Simulation summary

BLYP predicts that FeIr2Cd3 (P4/mmm, tetragonal) (at the lattice parameters of FeIr2Al3) has an electronic density of states near the Fermi level (within about 0.2 eV) of 0.568 states/eV per atom, a near-E_F spin polarization of -53.19 % and a largest atomic spin magnetic moment of 2.223 μB.
DFT (r2SCAN) predicts that Mo4Cr (I4/m, tetragonal) has an electronic density of states near the Fermi level (within about 0.2 eV) of 0.620 states/eV per atom.
DFT (LDA) predicts that Cu2Zn3O5 (R3m) has an electronic density of states near the Fermi level (within about 0.2 eV) of 0.556 states/eV per atom.
DFT-PBEsol predicts that PtPd6Au (Fm-3m, cubic) has an electronic density of states near the Fermi level (within about 0.2 eV) of 1.639 states/eV per atom.
DFT (r2SCAN) gives ZrV4W (F-43m, cubic) (P = 6 GPa) an electronic density of states near the Fermi level (within about 0.2 eV) of 1.381 states/eV per atom.
HSE12s predicts that AlTiTa (P4/nmm, tetragonal) (at the lattice parameters of MgTiTa) has an electronic density of states near the Fermi level (within about 0.2 eV) of 0.889 states/eV per atom.
hybrid DFT (HSE06) gives Cr2Mn (Cmcm) (+1.6% biaxial strain in the (010) plane) an electronic density of states near the Fermi level (within about 0.2 eV) of 0.691 states/eV per atom, an E(ε) − E(0) of 9.252 meV/atom and a direction-averaged in-plane stress σ_ip (positive for tension) of 8.400 GPa.
WC gives cobalt digermanide (Fm-3m, cubic) an electronic density of states near the Fermi level (within about 0.2 eV) of 0.454 states/eV per atom and a ⟨v_F⟩ of 6.093 10⁵ m/s.
r2SCAN+D3(BJ) gives CoV2S6 (C2/m) an electronic density of states near the Fermi level (within about 0.2 eV) of 0.402 states/eV per atom, a near-E_F spin polarization of 80.14 % and a largest atomic spin magnetic moment of 0.677 μB.
DFT (r2SCAN) gives BaCuIn5 (P4/mmm, tetragonal) an electronic density of states near the Fermi level (within about 0.2 eV) of 0.484 states/eV per atom.
hybrid DFT (HSE06) gives ScZrAuZn (P4mm, tetragonal) an electronic density of states near the Fermi level (within about 0.2 eV) of 0.861 states/eV per atom and a ⟨v_F⟩ of 2.586 10⁵ m/s.
DFT-PBEsol gives TiTaNbIr (F-43m, cubic) (biaxially strained by -1.5% in the (001) plane) an electronic density of states near the Fermi level (within about 0.2 eV) of 0.706 states/eV per atom, a ⟨v_F⟩ of 3.764 10⁵ m/s, an E(ε) − E(0) of 8.707 meV/atom and a direction-averaged in-plane stress σ_ip (positive for tension) of -6.102 GPa.
HISS predicts that TaSb2 (P4/nmm) (on the lattice of HfSb2) has an electronic density of states near the Fermi level (within about 0.2 eV) of 0.485 states/eV per atom.
mBEEF gives orthorhombic ruthenium diboride (+0.75% [001]/[100] shear strain) an electronic density of states near the Fermi level (within about 0.2 eV) of 0.185 states/eV per atom, an E(ε) − E(0) of 0.155 meV/atom and a shearing stress of 0.748 GPa.
DFT (r2SCAN) predicts that IrNi (P4/mmm) has an electronic density of states near the Fermi level (within about 0.2 eV) of 1.081 states/eV per atom, a ⟨v_F⟩ of 4.016 10⁵ m/s, a Drude ħω_p (rms average over x, y and z) of 7.378 eV, an in-plane Drude plasma frequency of 7.547 eV, a c-axis Drude plasma frequency of 7.026 eV and a (ρλ)_avg over directions of 4.971 10⁻¹⁶ Ω m².
AM05 predicts that TaNi5 (Cmmm, orthorhombic) (biaxially strained by -0.75% in the (001) plane) has an electronic density of states near the Fermi level (within about 0.2 eV) of 0.791 states/eV per atom.